First-principles data

Task: estimate the r2SCAN on r2SCAN+rVV10 geometries result for a Ti atom (in Cl3Ti; bonded to 3 Cl, and to 2 O of the surface) of the adsorbed product of the step O-H* + TiCl4 → O-TiCl3* + HCl on hydroxylated rutile SnO$_2$(110), 4.7 OH_t and 4.7 OH_b per nm² (surface coverage 0.78 nm⁻²) (remark: the product may have lower forms).
Answer: ground-state QTAIM charge of Ti 2.12 e, q$_{Bader}$(Ti) with the core hole (hole charge included) 1.89 e and screening electrons gained by the adsorbate with the core hole (Bader count, which overstates charge transfer) 0.48

Q: What does r2SCAN on r2SCAN+rVV10 geometries give for a surface Ti atom (bonded to 5 O, and to C of the adsorbate; 0.9 Å below the adsorbate-free surface's top heavy atom) beside the adsorbed product of the step ZnEt2 → ZnEt* + Et* on clean rutile TiO$_2$(110) (surface coverage 0.87 nm⁻²) (remark: the product may have lower forms; less sure, as electrons probably drifted into a level that the hole pulls down)?
A: The q$_{Bader}$(Ti) with the core hole (hole charge included) is 1.96 e.